{"compound": "LiZrNiIn", "space_group": "P4222", "method": "optB86b-vdW", "remark": "doubtful: it includes the strain energy of another functional's geometry", "relative energy vs. F4̄3m ordering [meV atom⁻¹]": 231.3}
{"compound": "tetragonal CaH₆IrNa", "space_group": "P4/nmm, #129", "method": "RPA@r2SCAN", "relative energy vs. F4̄3m ordering [meV atom⁻¹]": 7.657}